DFT results

* triclinic Li4Fe3O8 (space group No. 1): r2SCAN+U magnetization M 0.00 μB per atom
* tetragonal Sr2MnO3Cl (space group No. 129): r2SCAN+U (remark: the magnetic order is undecided) magnetization M 0.57 μB per atom
* monoclinic CrVI3Cl (space group No. 15): r2SCAN+U+rVV10 magnetization M 0.00 μB per atom
* C15 CaRh2: PBE magnetization M 0.00 μB per atom
* rhombohedral CoZrF6 (space group No. 166): r2SCAN+U magnetization M 0.00 μB per atom
* monoclinic CuFe3O5 (space group No. 12): r2SCAN+rVV10 magnetization M 0.00 μB per atom
* rhombohedral Li2V5F12 (space group No. 148): r2SCAN+U (remark: the magnetic order is undecided) magnetization M 0.16 μB per atom
* NaFePO4 (space group Pnma): r2SCAN+U magnetization M 0.00 μB per atom
* KAgBi2O4 (space group P-1): r2SCAN magnetization M 0.00 μB per atom
* rhombohedral LuSc3O6 (space group No. 146): r2SCAN magnetization M 0.00 μB per atom
* rhombohedral La9Ni2As6Te2 (space group No. 166): r2SCAN magnetization M 0.00 μB per atom
* Na2ZnGeO4 (space group I-4): r2SCAN+rVV10 magnetization M 0.00 μB per atom
* monoclinic Cs7V2I7Br4 (space group No. 12): r2SCAN+U magnetization M 0.00 μB per atom
* tetragonal SrPd2As2 (space group No. 139): PBE magnetization M 0.00 μB per atom
* orthorhombic K2AsO2(N3) (space group No. 40): r2SCAN+rVV10 magnetization M 0.00 μB per atom
* monoclinic PtI3Cl (space group No. 9): r2SCAN+rVV10 magnetization M 0.00 μB per atom